Calculated properties

An O atom (neighbours Ga at 1.84 Å (which has 4 O), Ga at 2.05 Å (5 O), In at 2.21 Å (6 O), In at 2.43 Å (6 O); 2.68 Å from the defect) at an O vacancy (charge 0; the missing O was bonded to 1 In and 2 Ga; nearest metals Ga at 1.5 Å, In at 2.1 Å, Ga at 2.1 Å, In at 3.0 Å and In at 3.5 Å) in a-InGaO (In:Ga = 2:1) was studied in HSE06 on r²SCAN geometries (remark: such values missed their lab check; a learned potential made the glass; the sign means little, as η is near 1), where its ¹⁷O quadrupolar coupling constant C_Q equals 3.74 MHz and its asymmetry parameter of the nuclear quadrupole interaction equals 0.91.
diffusion of the pair of substitutional Ag and a vacancy on Al sites along the Σ3 (111)[1-10] symmetric tilt grain boundary in CsCl-type IrAl was studied in PBEsol (remark: not checked against measurements), where its defect segregation energy, E_seg, from the IrAl bulk to the boundary (negative for attraction) equals 1.09 eV.
Within rev-vdW-DF2 on r²SCAN+rVV10 geometries, one Re atom on free-standing monolayer 1H-MoS2 with Re in place of one Mo (remark: the same calculation in r2SCAN+rVV10 missed its lab check; a lower state that displaces an atom of the sheet isn't counted) is found to have an E_b at the lowest-energy site, relative to the free atom (positive = bound) of 4.13 eV and an energy of the most strongly bound site measured from the adatom state on the pristine sheet of -2.27 eV.
Within optB88-vdW//rev-vdW-DF2, the reaction Co(tmeda)Cl2* → Co(CH3N(CH2)CH2CH2N(CH3)CH3)Cl2* + H* on Si-terminated CoSi2(111) precovered with 8.1 Cl per nm² (1.49 nm² cell, tmeda: tetramethylethylenediamine) (remark: the same calculation in rev-vdW-DF2 missed its lab check on clean surfaces' barriers; the barrier may be far too high, as the path may not begin at the reactant's lowest pose; the surface itself rearranges) is found to have an apparent activation barrier, referenced to the gas-phase reactant of 1.32 eV.
the reaction C2H2* → 2 CH* on Al/Cu-terminated θ-CuAl2(101) was studied in r²SCAN+rVV10//rev-vdW-DF2 (remark: the same calculation in rev-vdW-DF2 missed its lab check; the saddle has no imaginary mode on a rigid slab), where its reaction barrier measured from the adsorbed reactant equals 1.73 eV and its apparent activation barrier, referenced to the gas-phase reactant equals -0.52 eV.
Within HSE06 ΔSCF on r²SCAN geometries, B on N's site next to C on N's site in h-BN (P63/mmc) (at the measured lattice, charge +3, atom: B with 1 C at 1.54 Å, 2 N at 1.54 to 1.57 Å and 1 B at 1.93 Å, part of the defect) (remark: such values missed their lab check, which had only other elements) is found to have a B 1s core-electron binding energy shift (ΔCEBE) relative to the pristine lattice of 4.30 eV.
Rh on the Ga site in wurtzite gallium(III) nitride (charge -1, spin 3/2, about C3v symmetry, nucleus: Ga with 4 N at 1.90 to 1.96 Å, 3.2 Å from the atom with the most spin, mean of 3 alike) was studied in DD-PBE0 on HSE06 geometries, where its ⁶⁹Ga quadrupole coupling constant equals -11.1 MHz and its atomic spin population (Voronoi partitioning) equals 0.007 electrons.
Within HSE06, the F-Y pair (F_O–Y_Ge) in α-quartz germanium oxide (charge +1, spin 1/2, about C1 symmetry, nucleus: F with 1 Ge at 1.82 Å and 1 Y at 2.19 Å, part of the defect, 2.94 Å from the atom with the most spin) (remark: in a test radical the isotropic part was over 25% off the all-electron value) is found to have a ¹⁹F isotropic hfc constant of -4.28 MHz and an axial component b of the fluorine-19 hyperfine interaction (A∥ = a_iso + 2b) of 2.17 MHz.
The band of the rock of CH3 bonded to C (mixed with the twist of CH2 bonded to C and Zn; the higher in wavenumber of 2 such; one mode per cell) at the reacting site after the step O-H* + ZnEt2 → O-ZnEt* + C2H6 on a-InGaZnO₄ with 6.9 surface OH sites per nm² (computational cell 1.2 nm² in area) was studied in rev-vdW-DF2 (remark: such values missed their lab check in r2SCAN+rVV10; one small patch, and a learned potential made the glass; the product may have lower forms), where its band position (harmonic approximation) equals 1214 1/cm.
Within harmonic transition-state theory on RPBE//rev-vdW-DF2, the loss of one O atom from adsorbed HCOOH to the Rh(211) surface, leaving CHOH* and O*, at a CH₂CHCH₂ precoverage of 2.8 per nm² (slab area 1.07 × 10⁻¹⁴ cm² per cell) (remark: the layer rearranges into a higher form than its reference, and a lower one may exist; the barrier may be too high, as the path starts above the reactants' lowest state) is found to have a log10 k_b (s⁻¹ per site, unit coverages) at 300 °C of 4.5.
an H interstitial near the Al₂SiO₅/GaN(0001) interface (z = 5.0 Å into the a-Al₂SiO₅ from interface 1, GaN Ga face (0001) against amorphous Al₂SiO₅, coordination 1 O (q = +1) and 1 Si (q = -1)) was studied in HSE06 (remark: one site in one model; one charge is only metastable; the H stays a proton, with its electrons on the stack's own atoms; this method missed its lab check), where its ε(+1/0) − E_VBM, GaN equals 5.37 eV, its E_C − E_t (+1/0, GaN) equals -2.16 eV, its thermodynamic charge-state transition energy (+1/0) measured from the valence band top of amorphous Al₂SiO₅ equals 6.23 eV and its energy from the +1/0 transition level up to the amorphous Al₂SiO₅ CBM equals -0.52 eV.
Within rev-vdW-DF2 on r²SCAN+rVV10 geometries, one B atom on free-standing 1H-MoS₂ monolayer containing one O_S substitution in the upper S sublayer (landing site when arriving from above) (remark: bonds of the sheet break open) is found to have a net magnetic moment of 1 μB.
The In-Cu pair (In_Hf–Cuᵢ) in monoclinic hafnium dioxide (charge -1, spin 1/2, about C1 symmetry, nucleus: Cu with 3 O at 1.96 to 2.27 Å, 1 In at 2.58 Å and 3 Hf at 2.58 to 2.76 Å, part of the defect and with the most spin) was studied in DD-PBE0 on HSE06 geometries (remark: not checked against measurements; this charge is never the stable one), where its e²Qq/h for ⁶³Cu equals -44.9 MHz.
the reaction ZrCpCl3* + H* → ZrCl3* + CpH* on Al-terminated D023-ZrAl3(110) was studied in RPBE//rev-vdW-DF2 (remark: this method puts whole depositions too far uphill), where its ΔE of reaction with adsorbates at infinite separation equals 0.51 eV.
Within LAK with a full core hole on r²SCAN geometries, an O atom (neighbours Zn at 1.95 Å (which has 4 O), Zn at 1.96 Å (4 O), Zn at 2.01 Å (4 O), In at 2.28 Å (7 O)) in amorphous In-Zn oxide (In:Zn = 1:2) (defect-free, quenched sample 3, 1 eV broadening, energy scale calibrated to ZnO's measured peak) (remark: not checked against measurements; a learned potential made the glass) is found to have a maximum cross-section σ_max of the 1st of 3 O K-edge absorption peaks of 0.93 Mb, a X-ray absorption cross-section σ at the 2nd of 3 O K-edge peaks of 0.99 Mb and a maximum cross-section of the 3rd of 3 peaks in the O K-edge absorption spectrum of 0.39 Mb.
Within HSE06-D3(BJ)//r²SCAN+rVV10, the etch step (*O)2SiCl2 + HCl(g) → (*O)SiCl3 + *OH (HCl breaking the Si-O back bond) on α-quartz SiO2(0001) with 9.7 geminal silanols per nm² (1.44 nm² cell) (remark: not checked against measurements) is found to have an adsorption energy E_ads before reaction (negative = exothermic) of -0.27 eV, a product energy minus the sum of the isolated reactant energies of 0.90 eV and an energy of reaction from isolated reactants to product at the most favorable site sampled of 0.22 eV.